Mg3Y2CuAu [Amm2] was studied in DFT-r2SCAN, where its mean Au–neighbor distance (9 nearest neighbors) equals 2.898 Å.